Within LDA, hexagonal ZrPo in No. 194 (uniaxial strain ∥ [1-100]: +0.5%) (remark: doubtful) is found to have a Fermi velocity averaged over the Fermi surface of 3.196 10⁵ m/s.
orthorhombic CuAg in No. 51 (using the AgAu cell parameters) was studied in r²SCAN (remark: doubtful), where its Fermi velocity averaged over the Fermi surface equals 10.64 10⁵ m/s.
L12 Ni3Sn in Pm-3m (+0.5% biaxial strain in the (001) plane) was studied in optB88-vdW, where its Fermi velocity averaged over the Fermi surface equals 1.400 10⁵ m/s.
Within GGA-PBEsol, DyLi2Pb in Fm-3m is found to have a Fermi velocity averaged over the Fermi surface of 0.758 10⁵ m/s, an electron spin polarization in an energy window around E_F of -83.65 % and a largest local magnetic moment (spin contribution) of 4.510 μB.
Within r2SCAN+rVV10, orthorhombic AsTe in No. 63 (remark: doubtful) is found to have a Fermi velocity averaged over the Fermi surface of 11.43 10⁵ m/s.
Within r²SCAN, S in Pm-3m (at 1.5 GPa) (remark: doubtful) is found to have a Fermi velocity averaged over the Fermi surface of 15.49 10⁵ m/s.
Within HSE, tetragonal Hf2Sn in No. 139 (-1.5% equibiaxial strain in (001)) is found to have a Fermi velocity averaged over the Fermi surface of 4.532 10⁵ m/s, a strain energy E_s of 6.828 meV/atom and an average in-plane normal stress (+ tensile, − compressive) of -3.349 GPa.
LaBi in P4/mmm (at 1.5 GPa) was studied in TM (remark: doubtful), where its Fermi velocity averaged over the Fermi surface equals 3.629 10⁵ m/s.